MoCoAl10 (R-3), -1.5% uniaxial strain along [1-100] by EAM (force field) -> energy relative to the unstrained structure 1.194 meV/atom, uniaxial stress (tension positive) -1.594 GPa
orthorhombic ordered Si0.5Ge0.5 (Pmma, #51), -1% biaxial strain in the (100) plane by LDA -> energy relative to the unstrained structure 2.582 meV/atom, average in-plane stress (tensile positive) -2.031 GPa
zinc-blende InAs (F-43m), -3% biaxial strain in the (001) plane by GFN1-xTB (tight binding) -> energy relative to the unstrained structure 7.204 meV/atom, average in-plane stress (tensile positive) -1.415 GPa
HfTi6N7 (C2/m), -2.4% uniaxial strain along [001], other dimensions held by GFN1-xTB (tight binding) -> energy relative to the unstrained structure 5.634 meV/atom, uniaxial stress (tension positive) -9.276 GPa
tetragonal Ag3CuNi2Sn2 (P-4m2, #115), +0.8% uniaxial strain along [100] by SevenNet-l3i5 (machine-learned potential) -> energy relative to the unstrained structure 0.175 meV/atom, uniaxial stress (tension positive) 0.432 GPa
tetragonal WTeMo2O12 (I4mm, #107), +3% biaxial strain in the (001) plane by SevenNet-l3i5 (machine-learned potential) -> energy relative to the unstrained structure 36.93 meV/atom, average in-plane stress (tensile positive) 12.87 GPa
cubic perovskite LiBaF3, +3% shear strain between [110] and [001] by MS2 -> energy relative to the unstrained structure 1.100 meV/atom, shear stress component 1.536 GPa
C14 Laves phase NbFe2, -4.5% biaxial strain in the (0001) plane, other dimensions held by MEAM (force field) -> energy relative to the unstrained structure 84.62 meV/atom, average in-plane stress (tensile positive) -24.76 GPa
Ni2SiO4 spinel, +2.4% biaxial strain in the (111) plane by PBEsol (remark: doubtful) -> energy relative to the unstrained structure 10.48 meV/atom
GeSe, sheet, +1.6% biaxial strain in its plane by PBEsol -> energy relative to the unstrained structure 4.006 meV/atom, average in-plane stress (tensile positive) 1.018 N/m
tetragonal MoGeSi (P4/mmm, #123), +1.5% biaxial strain in the (001) plane by MACE-MPA-0 (machine-learned potential) -> energy relative to the unstrained structure 8.629 meV/atom, average in-plane stress (tensile positive) 6.061 GPa
monoclinic Zn3P2O8 (C2/c, #15), +1.6% uniaxial strain along [010] by PBE -> energy relative to the unstrained structure 0.618 meV/atom, uniaxial stress (tension positive) 0.989 GPa
orthorhombic ordered Ba0.5Sr0.5HfO3 (Cmmm, #65), +0.75% uniaxial strain along [100] by MACE-MPA-0 (machine-learned potential) -> energy relative to the unstrained structure 0.577 meV/atom, uniaxial stress (tension positive) 1.670 GPa
Mo2Se3Te (P3m1), +1.5% biaxial strain in the (0001) plane, other dimensions held by PET-OMat-S+D3(BJ) (machine-learned potential) -> energy relative to the unstrained structure 5.998 meV/atom, average in-plane stress (tensile positive) 2.990 GPa
MgZn3O4 (Cm), -1.5% biaxial strain in the (100) plane by PET-OMAD-S (machine-learned potential) -> energy relative to the unstrained structure 3.650 meV/atom, average in-plane stress (tensile positive) -3.192 GPa
tetragonal BaSr2Nb3O9 (P4/mmm, #123), +1.6% biaxial strain in the (110) plane by PET-OMat-S (machine-learned potential) -> energy relative to the unstrained structure 5.662 meV/atom, average in-plane stress (tensile positive) 4.054 GPa
tetragonal ordered Zr0.2Ti0.8N (I4/m, #87), +1.2% uniaxial strain along [100] by GFN1-xTB (tight binding) -> energy relative to the unstrained structure 1.358 meV/atom, uniaxial stress (tension positive) 3.448 GPa
tetragonal ordered BaZr0.5Ti0.5O3 (P4/mmm, #123), +2% uniaxial strain along [001], other dimensions held by r2SCAN -> energy relative to the unstrained structure 4.609 meV/atom, uniaxial stress (tension positive) 5.666 GPa
tetragonal Fe2Co3Ni3 (P4mm, #99), -0.75% uniaxial strain along [110] by MEAM (force field) -> energy relative to the unstrained structure 0.529 meV/atom, uniaxial stress (tension positive) -2.037 GPa
monoclinic PdNi3Si4 (Pm, #6), +1.5% biaxial strain in the (001) plane by GFN1-xTB (tight binding) (remark: doubtful: it relaxed to a cell whose proportions differ from the given one's by over 8%) -> energy relative to the unstrained structure 2.118 meV/atom, average in-plane stress (tensile positive) 1.752 GPa
rhombohedral EuPbTe2 (R-3m, #166), +0.8% uniaxial strain along [0001] by PET-OMat-S (machine-learned potential) -> energy relative to the unstrained structure 0.233 meV/atom, uniaxial stress (tension positive) 0.260 GPa
trigonal ordered Si0.5Sn0.5 (P3m1, #156), -1.5% biaxial strain in the (0001) plane by PBEsol -> energy relative to the unstrained structure 6.018 meV/atom, average in-plane stress (tensile positive) -2.320 GPa
orthorhombic AuTe2I (Pmma, #51), +4.5% shear strain between [010] and [100] by r2SCAN -> energy relative to the unstrained structure 0.724 meV/atom, shear stress component 0.156 GPa
rhombohedral ordered Mg0.5Zn0.5O (R3m, #160), -4.5% biaxial strain in the (0001) plane, other dimensions held by PET-MAD-S 1.6+D3(BJ) (machine-learned potential) -> energy relative to the unstrained structure 52.07 meV/atom, average in-plane stress (tensile positive) -17.29 GPa